Calculations on Ca3V2O7 in I4/mmm with hybrid DFT (HSE06) yield a computed bandgap energy of 0.00 eV.
Calculations on C8H6N2O2S4 in P-1 (under 3 GPa pressure) with mTASK yield a computed bandgap energy of 1.46 eV.
Calculations on Mn3PtPdNi7 in Pmmm (at 1.5 GPa) with LDA+SOC yield a computed bandgap energy of 0.00 eV.
Calculations on Mo3Co4Sn2 in P-3m1 (+3.38% [1-100]/[0001] shear strain) with HISS yield a computed bandgap energy of 0.00 eV.
Calculations on In3Al2B2N7 in I4mm with AM05 yield a computed bandgap energy of 0.00 eV.
With evGW0@r²SCAN, we obtain for AuNCO in Pm a computed bandgap energy of 1.42 eV.
With r²SCANh, we obtain for α-Mg2V2O7 (uniaxial strain ∥ [010]: -3%, transverse dimensions constant) a computed bandgap energy of 4.57 eV.
With vdW-DF2, we obtain for C8H2Cl4O4 in C2/m (on the lattice of C8H2Br4O4) a computed bandgap energy of 3.46 eV.
Calculations on CaMoO3 in I4/mcm with DFT-PBEsol yield a computed bandgap energy of 0.00 eV.
With DFT (LDA), we obtain for Cd2As2O7 in P-1 a computed bandgap energy of 1.71 eV.
With DFT (r2SCAN), we obtain for HfTa4W5 in P4/mmm (+3.6% [100]/[001] shear strain) a computed bandgap energy of 0.00 eV.
Calculations on Fe2Rh3Pt2 in C2/m with PBEsol+DMFT (remark: not the ground state) yield a computed bandgap energy of 0.00 eV.
Calculations on SnTe2 in R-3m with rVV10 yield a computed bandgap energy of 0.00 eV.
With WC, we obtain for CaTiF6 in R-3m a computed bandgap energy of 4.18 eV.
Calculations on BSb in P42/mnm with B3PW91 yield a computed bandgap energy of 1.63 eV.
Calculations on Hg3S2Se in P63mc (+3% biaxial strain in the (0001) plane) with hybrid DFT (HSE06) yield a computed bandgap energy of 0.16 eV.
Calculations on V2MoNi in P4/mmm with hybrid DFT (HSE06) yield a computed bandgap energy of 0.00 eV.
Calculations on Sn5Se2Te3 in Immm with DFT-PBEsol yield a computed bandgap energy of 0.00 eV.
Calculations on Y3AlTe6 in R-3 (lattice parameters set to Sc3AlTe6 values) with HSEsol yield a computed bandgap energy of 0.57 eV.
With hybrid DFT (HSE06), we obtain for LaMnSbO6 in P312 (under 6 GPa pressure) a computed bandgap energy of 4.24 eV.
With HSEsol+SOC, we obtain for Ba2Pt3HgSn4 in P-4m2 a computed bandgap energy of 0.00 eV.
Calculations on Mg2AuInS4 in Amm2 with hybrid DFT (HSE06) yield a computed bandgap energy of 0.52 eV.
Calculations on Al2B4As3PSb2 in Cm (+1.5% uniaxial strain parallel to [010]) with hybrid DFT (HSE06) yield a computed bandgap energy of 1.04 eV.
With hybrid DFT (HSE06), we obtain for Hf2In2C in R-3m (under biaxial strain of +3% in the (0001) plane) a computed bandgap energy of 0.00 eV.